With r2SCAN meta-GGA, we obtain for ThRu2P2 [I4/mmm] a net magnetic moment μ of 0.00 Bohr magnetons per atom.
Calculations on rhombohedral Lu₂Mg₂Ni₁₂As₃ [No. 166] with r2SCAN meta-GGA yield a net magnetic moment μ of 0.00 Bohr magnetons per atom.
With r2SCAN+rVV10, we obtain for orthorhombic Cs₂PdI₄Cl [No. 38] a net magnetic moment μ of 0.00 Bohr magnetons per atom.
Calculations on rhombohedral Sr₂NI (strontium nitride iodide) [No. 166] with r2SCAN+rVV10 yield a net magnetic moment μ of 0.00 Bohr magnetons per atom.